Simulation summary

When the neutral K vacancy (VK) (site 1 of 2) in HfK3O9Ta2 [P-3m1] (45-site supercell) is calculated with r²SCAN-L, the electronic density of states near the Fermi level (within about 0.4 eV) is 0.461 states/eV per atom.
When neutral N on the C site (NC) in CMoN2Nb2 [P3m1] (vs. pure elements, 24 atoms/cell) is calculated with r²SCAN+rVV10, the defect formation energy is -1.2 eV.
We ran r²SCAN+rVV10 on a Pb-for-Al substitution (PbAl) (13-fold site) in β-Al9Mn3Si (1 out of 18) (remark: doubtful: the moment doesn't fit the electron count, so bands are partly filled on this k-mesh) and found that its net spin magnetic moment per cell is 10.79 μ_B and its max. atomic spin moment ms is 2.119 μ_B.
We ran MACE-MPA-0 (machine-learned potential) on Al3PtTi2 [P6_3/mmc] and found that its bulk modulus is 123 GPa.
We ran HSE06 on the neutral Ti vacancy (VTi) in NTi3Zn2 [P4_132] (24-site supercell) and found that its electronic density of states near the Fermi level (within about 0.4 eV) is 0.611 states/eV per atom.
We ran MS1 on a Mn-for-Li substitution (MnLi) in antifluorite lithium oxide (1 out of 32) (remark: doubtful) and found that its net spin magnetic moment per cell is 4.023 μ_B.
We ran HSE06 on a (110) slab of Rh8V [I4/mmm] (film thickness 11.3 Å) and found that its E_vac − EF is 4.8 eV.
We ran r²SCAN+rVV10 on a neutral Sc-on-In antisite in ScIn [P4/mmm] (32-atom cell) and found that its electronic density of states near the Fermi level (within about 0.4 eV) is 0.863 states/eV per atom.
We ran r²SCAN+SOC on Y2NiPd7P4 [C2/m] (far pair) (remark: doubtful: it includes the strain energy of another functional's geometry) and found that its energy of the pair relative to the two isolated defects is -0.076 eV.
We ran MS0 on ZrMoWO8 [Cc] (remark: doubtful: it includes the strain energy of another functional's geometry) and found that its mixing energy relative to ZrMo2O8 and ZrW2O8 in the C2/c structure is 0.347 meV/atom.
When a (010) slab of Ba3LaO4 [Pmn2_1] (film thickness 7.6 Å) is calculated with r2SCAN, the E_vac − EF is 2.7 eV.
We ran LDA+U on Ba2Cd2Cu2S5 [C2/m] and found that its harmonic average of the effective mass of holes over crystal directions is 0.463 m0.
We ran HISS+SOC on the (11-20) surface of Al2BPAs2 [P3m1] (7.5 Å film) and found that its ionization energy is 5.9 eV.
When InPdTi [P6_3/mmc] is calculated with TASK, the computed energy gap is 0.0 eV.
We ran v2-sregTM on a P-for-B substitution (PB) (9-fold site) in B4Ta3 [Immm] (1 out of 20) and found that its electronic density of states near the Fermi level (within about 0.4 eV) is 0.295 states/eV per atom.
We ran HISS on a (311) slab of L12 Ni3Pt [Pm-3m] (film thickness 5.4 Å) and found that its E_vac − EF is 4.5 eV.
When a neutral Si vacancy in SnGe10Si [P3m1] (48-atom cell) is calculated with r2SCAN (remark: doubtful: a label or description may not fit the structure that was computed), the average outward breathing displacement of the defect's nearest neighbours is -0.519 Å and the maximum atomic displacement in the host lattice is 1.807 Å.
When an Al-for-Ta substitution (AlTa) in LiNbO3-type lithium tantalate (1 out of 8) is calculated with r2SCAN (remark: doubtful: two programs disagree under PBEsol), the substitution energy E_sub is 5.5 eV.
When a (100) slab of MoW4 [I4/m] (film thickness 7.0 Å) is calculated with r²SCAN+rVV10, the E_vac − EF is 4.4 eV.
We ran vdW-DF-cx on the neutral Sn vacancy (VSn) (site 3 of 3) in Ag6Sn5 [C2/c] (44-site supercell) and found that its electronic density of states near the Fermi level (within about 0.4 eV) is 0.368 states/eV per atom.
When a 2D sheet of CrISe [Pmmn] (2 monolayers) is calculated with HSEsol, the ionization energy is 6.1 eV.
When the (100) surface of SrCuGaSi2 [I-4m2] (8.5 Å film) is calculated with PBEsol, the electronic density of states near the Fermi level (within about 0.2 eV) is 0.467 states/eV per atom.
When a neutral Pt-on-Ir antisite in Mg3Ir2PtIn3 [P-62m] (27-atom cell) is calculated with r²SCAN+SOC, the electronic density of states near the Fermi level (within about 0.4 eV) is 0.401 states/eV per atom.
When the neutral Br vacancy (VBr) in Br2FGeRb [P2_1/m] (40-site supercell) is calculated with PBEsol (remark: doubtful: the result may have an error that comes from the set-up or the analysis), the max. atomic spin moment ms is 0.093 μ_B.